Calculated properties

Within binary-encounter-Bethe (BEB) theory on Hartree-Fock orbitals with an ωB97M-V threshold, gaseous c-C5H10 (name: cyclopentane) (remark: not checked against measurements) is found to have a rate coefficient for ionization by electron impact (Maxwell–Boltzmann distribution, k_BT_e = 2 eV) of 1.7e-16 m³/s, a rate coefficient for ionization by electron impact (Maxwell–Boltzmann distribution, k_BT_e = 3 eV) of 1.8e-15 m³/s, a rate coefficient for ionization by electron impact (Maxwell–Boltzmann distribution, k_BT_e = 5 eV) of 1.4e-14 m³/s and a rate coefficient for ionization by electron impact (Maxwell–Boltzmann distribution, k_BT_e = 10 eV) of 8.1e-14 m³/s. Within binary-encounter-Bethe (BEB) theory on Hartree-Fock orbitals with an ωB97M-V threshold, gaseous CoOI (name: iodooxocobalt) (remark: not checked against measurements; its ionization threshold is unsure; Hartree-Fock's electronic state may differ from DFT's) is found to have a rate coefficient for ionization by electron impact (Maxwell–Boltzmann distribution, k_BT_e = 2 eV) of 4.4e-16 m³/s, a rate coefficient for ionization by electron impact (Maxwell–Boltzmann distribution, k_BT_e = 3 eV) of 3.1e-15 m³/s, a rate coefficient for ionization by electron impact (Maxwell–Boltzmann distribution, k_BT_e = 5 eV) of 1.7e-14 m³/s and a rate coefficient for ionization by electron impact (Maxwell–Boltzmann distribution, k_BT_e = 10 eV) of 7.6e-14 m³/s. Within binary-encounter-Bethe (BEB) theory on Hartree-Fock orbitals with an ωB97M-V threshold, gaseous HOF (name: hypofluorous acid) (remark: not checked against measurements) is found to have a rate coefficient for ionization by electron impact (Maxwell–Boltzmann distribution, k_BT_e = 2 eV) of 1.2e-17 m³/s, a rate coefficient for ionization by electron impact (Maxwell–Boltzmann distribution, k_BT_e = 3 eV) of 1.6e-16 m³/s, a rate coefficient for ionization by electron impact (Maxwell–Boltzmann distribution, k_BT_e = 5 eV) of 1.6e-15 m³/s and a rate coefficient for ionization by electron impact (Maxwell–Boltzmann distribution, k_BT_e = 10 eV) of 1.2e-14 m³/s. Within binary-encounter-Bethe (BEB) theory on Hartree-Fock orbitals with an ωB97M-V threshold, gaseous HfCp2(NH2)2 (name: diamidobis(cyclopentadienyl)hafnium) (remark: not checked against measurements; Hartree-Fock's electronic state may differ from DFT's) is found to have a rate coefficient for ionization by electron impact (Maxwell–Boltzmann distribution, k_BT_e = 2 eV) of 1.5e-15 m³/s, a rate coefficient for ionization by electron impact (Maxwell–Boltzmann distribution, k_BT_e = 3 eV) of 9.1e-15 m³/s, a rate coefficient for ionization by electron impact (Maxwell–Boltzmann distribution, k_BT_e = 5 eV) of 4.9e-14 m³/s and a rate coefficient for ionization by electron impact (Maxwell–Boltzmann distribution, k_BT_e = 10 eV) of 2.3e-13 m³/s. gaseous WCl5(NHMe) (name: pentachloro(methylamido)tungsten) was studied in binary-encounter-Bethe (BEB) theory on Hartree-Fock orbitals with an ωB97M-V threshold (remark: not checked against measurements; Hartree-Fock's electronic state may differ from DFT's), where its rate coefficient for ionization by electron impact (Maxwell–Boltzmann distribution, k_BT_e = 2 eV) equals 3.6e-16 m³/s, its rate coefficient for ionization by electron impact (Maxwell–Boltzmann distribution, k_BT_e = 3 eV) equals 3.6e-15 m³/s, its rate coefficient for ionization by electron impact (Maxwell–Boltzmann distribution, k_BT_e = 5 eV) equals 2.7e-14 m³/s and its rate coefficient for ionization by electron impact (Maxwell–Boltzmann distribution, k_BT_e = 10 eV) equals 1.5e-13 m³/s. gaseous NbF4(NCO) (name: tetrafluoro(isocyanato)niobium) was studied in binary-encounter-Bethe (BEB) theory on Hartree-Fock orbitals with an ωB97M-V threshold (remark: not checked against measurements; Hartree-Fock's electronic state may differ from DFT's), where its rate coefficient for ionization by electron impact (Maxwell–Boltzmann distribution, k_BT_e = 2 eV) equals 3.2e-17 m³/s, its rate coefficient for ionization by electron impact (Maxwell–Boltzmann distribution, k_BT_e = 3 eV) equals 4.5e-16 m³/s, its rate coefficient for ionization by electron impact (Maxwell–Boltzmann distribution, k_BT_e = 5 eV) equals 4.9e-15 m³/s and its rate coefficient for ionization by electron impact (Maxwell–Boltzmann distribution, k_BT_e = 10 eV) equals 4e-14 m³/s. Within binary-encounter-Bethe (BEB) theory on Hartree-Fock orbitals with an ωB97M-V threshold, gaseous MnMe(CO)3 (name: tricarbonyl(methyl)manganese) (remark: not checked against measurements; Hartree-Fock's electronic state may differ from DFT's; a ground state's spin is unsure) is found to have a rate coefficient for ionization by electron impact (Maxwell–Boltzmann distribution, k_BT_e = 2 eV) of 3.4e-16 m³/s, a rate coefficient for ionization by electron impact (Maxwell–Boltzmann distribution, k_BT_e = 3 eV) of 2.3e-15 m³/s, a rate coefficient for ionization by electron impact (Maxwell–Boltzmann distribution, k_BT_e = 5 eV) of 1.4e-14 m³/s and a rate coefficient for ionization by electron impact (Maxwell–Boltzmann distribution, k_BT_e = 10 eV) of 7.9e-14 m³/s. gaseous As(NCO)3 (name: tris(isocyanato)arsine) was studied in binary-encounter-Bethe (BEB) theory on Hartree-Fock orbitals with an ωB97M-V threshold (remark: not checked against measurements), where its rate coefficient for ionization by electron impact (Maxwell–Boltzmann distribution, k_BT_e = 2 eV) equals 1.4e-16 m³/s, its rate coefficient for ionization by electron impact (Maxwell–Boltzmann distribution, k_BT_e = 3 eV) equals 1.4e-15 m³/s, its rate coefficient for ionization by electron impact (Maxwell–Boltzmann distribution, k_BT_e = 5 eV) equals 1.2e-14 m³/s and its rate coefficient for ionization by electron impact (Maxwell–Boltzmann distribution, k_BT_e = 10 eV) equals 7.4e-14 m³/s.